Calculated properties

compound, symmetry, system, theory, remark, result, experimental value
tellurium, Pm-3m, +2% isotropic strain within the (001) plane, rSCAN, -, electronic DOS in a window of about ±0.2 eV centered on the Fermi energy 0.572 states/eV per atom; mean carrier speed at the Fermi energy 15.22 10⁵ m/s; average of the two in-plane principal stresses (tension taken as positive) 1.943 GPa, -
B20 manganese monosilicide, -, -, DFT-PBEsol, -, electronic DOS in a window of about ±0.2 eV centered on the Fermi energy 0.660 states/eV per atom; spin polarization ratio near the Fermi energy -47.21 %; largest local magnetic moment (spin contribution) 1.020 μ_B, "ordered moment = 0.4 μB (B20, for Mn, approximate, helical ordered state)"
ordered Ta0.5Nb0.5, Cmmm, -, DFT-PBE, -, electronic DOS in a window of about ±0.2 eV centered on the Fermi energy 1.434 states/eV per atom; mean carrier speed at the Fermi energy 5.245 10⁵ m/s, -
Ge5Si2C, P3m1, -1% isotropic strain within the (0001) plane, DFT (LDA), -, electronic DOS in a window of about ±0.2 eV centered on the Fermi energy 0.092 states/eV per atom; energy relative to the unstrained structure 2.604 meV atom⁻¹; average of the two in-plane principal stresses (tension taken as positive) -2.090 GPa, -
TiMoC, P3m1, -, MS2, -, electronic DOS in a window of about ±0.2 eV centered on the Fermi energy 0.490 states/eV per atom; mean carrier speed at the Fermi energy 1.989 10⁵ m/s, -
Ge2InGaTe5, P3m1, -, DFT (LDA), -, electronic DOS in a window of about ±0.2 eV centered on the Fermi energy 0.339 states/eV per atom, -
SnSeTe, P63mc, at 1.5 GPa, LDA (VWN), -, electronic DOS in a window of about ±0.2 eV centered on the Fermi energy 0.591 states/eV per atom, -
TiNb2CN2, Imm2, +0.75% uniaxial strain along [001], DFT-PBEsol, -, electronic DOS in a window of about ±0.2 eV centered on the Fermi energy 0.347 states/eV per atom; energy relative to the unstrained structure 0.724 meV atom⁻¹; axial stress under uniaxial loading (tensile positive) 2.997 GPa, -
SnSi2, Fm-3m, at 3 GPa, DFT-r2SCAN, -, electronic DOS in a window of about ±0.2 eV centered on the Fermi energy 0.519 states/eV per atom; mean carrier speed at the Fermi energy 12.47 10⁵ m/s, -
ScInSn, F-43m, -, LDA (VWN), -, electronic DOS in a window of about ±0.2 eV centered on the Fermi energy 1.058 states/eV per atom; mean carrier speed at the Fermi energy 3.923 10⁵ m/s, -
NbZrN2, P3m1, -, r2SCAN+rVV10, -, electronic DOS in a window of about ±0.2 eV centered on the Fermi energy 0.654 states/eV per atom; mean carrier speed at the Fermi energy 3.046 10⁵ m/s, -
niobium diselenide, -, 2D slab, WC, -, electronic DOS in a window of about ±0.2 eV centered on the Fermi energy 0.699 states/eV per atom, -
double perovskite Ba2LiOsO6, -, -0.75% isotropic strain within the (111) plane, DFT-PBE, -, electronic DOS in a window of about ±0.2 eV centered on the Fermi energy 0.481 states/eV per atom; spin polarization ratio near the Fermi energy 33.79 %; largest local magnetic moment (spin contribution) 0.324 μ_B; energy relative to the unstrained structure 1.087 meV atom⁻¹; average of the two in-plane principal stresses (tension taken as positive) -1.421 GPa, -
Fe4SeTe3, P4mm, -, PBE+D3(BJ), -, electronic DOS in a window of about ±0.2 eV centered on the Fermi energy 0.665 states/eV per atom; spin polarization ratio near the Fermi energy 20.26 %; largest local magnetic moment (spin contribution) 2.012 μ_B, -
Al2Cu, P-3m1, "ε = +1.5% along [1-100], all other strain components zero", DFT-PBEsol, -, electronic DOS in a window of about ±0.2 eV centered on the Fermi energy 0.244 states/eV per atom; mean carrier speed at the Fermi energy 10.03 10⁵ m/s; energy relative to the unstrained structure 1.298 meV atom⁻¹; axial stress under uniaxial loading (tensile positive) 2.199 GPa, -
WHfSe2Te2, P-6m2, fixed WMoSe2Te2 cell, DFT (LDA), -, electronic DOS in a window of about ±0.2 eV centered on the Fermi energy 0.666 states/eV per atom, -
Fe7Ir, P-6m2, at 4 GPa, LDA+SOC, -, electronic DOS in a window of about ±0.2 eV centered on the Fermi energy 1.133 states/eV per atom, -
Fe2PdNiB2, Fmm2, fixed Fe2CoNiB2 cell, revPBE, -, electronic DOS in a window of about ±0.2 eV centered on the Fermi energy 0.698 states/eV per atom; spin polarization ratio near the Fermi energy -20.01 %; largest local magnetic moment (spin contribution) 1.869 μ_B, -
TaRuAlCo, Pmmm, -, DFT-r2SCAN, -, electronic DOS in a window of about ±0.2 eV centered on the Fermi energy 0.376 states/eV per atom; mean carrier speed at the Fermi energy 4.098 10⁵ m/s; spin polarization ratio near the Fermi energy 89.26 %; largest local magnetic moment (spin contribution) 1.173 μ_B, -
half-Heusler LuPtBi, F-43m, -, DFT-r2SCAN, -, electronic DOS in a window of about ±0.2 eV centered on the Fermi energy 0.046 states/eV per atom, -
L12 LaSn3, Pm-3m, -, DFT-r2SCAN, doubtful, electronic DOS in a window of about ±0.2 eV centered on the Fermi energy 0.552 states/eV per atom; mean carrier speed at the Fermi energy 6.044 10⁵ m/s, -
Cs2InTiH6, Fm-3m, -, DFT-r2SCAN, -, electronic DOS in a window of about ±0.2 eV centered on the Fermi energy 0.658 states/eV per atom; spin polarization ratio near the Fermi energy 100 %; largest local magnetic moment (spin contribution) 0.773 μ_B, -
Sn5C3Ge2, R3m, at 2.5 GPa, RPBE, -, electronic DOS in a window of about ±0.2 eV centered on the Fermi energy 0.252 states/eV per atom, -
NbReSSe3, P3m1, -, r2SCAN+rVV10, -, electronic DOS in a window of about ±0.2 eV centered on the Fermi energy 0.697 states/eV per atom, -
C15 CaPd2, -, -, SCAN, -, electronic DOS in a window of about ±0.2 eV centered on the Fermi energy 0.523 states/eV per atom, -
Pb2RuZrO6, I4/m, -, PW91, -, electronic DOS in a window of about ±0.2 eV centered on the Fermi energy 0.288 states/eV per atom; spin polarization ratio near the Fermi energy -92.98 %; largest local magnetic moment (spin contribution) 1.360 μ_B, -
YbReMnSb2, P3m1, at 1 GPa, MS2, 4f moments left out, electronic DOS in a window of about ±0.2 eV centered on the Fermi energy 0.470 states/eV per atom; spin polarization ratio near the Fermi energy 36.12 %; largest local magnetic moment (spin contribution) 3.168 μ_B, -
Ta2CSi, Pmmn, at 3 GPa, DFT-r2SCAN, -, electronic DOS in a window of about ±0.2 eV centered on the Fermi energy 0.460 states/eV per atom, -
rock-salt ZrO, Fm-3m, -, RPBE, -, electronic DOS in a window of about ±0.2 eV centered on the Fermi energy 0.484 states/eV per atom, -
SnMoSe4, P3m1, at 4 GPa, DFT (LDA), doubtful, electronic DOS in a window of about ±0.2 eV centered on the Fermi energy 0.265 states/eV per atom, -
SrPbTi2S6, P4/mmm, at 1 GPa, AM05, -, electronic DOS in a window of about ±0.2 eV centered on the Fermi energy 0.302 states/eV per atom, -
AuCuSn2, P-3m1, uniaxial strain ε = +1.5% along [1-100], DFT-PBE, "doubtful: the k-mesh, or the interpolation on it, may be too coarse", electronic DOS in a window of about ±0.2 eV centered on the Fermi energy 0.340 states/eV per atom; mean carrier speed at the Fermi energy 10.99 10⁵ m/s, -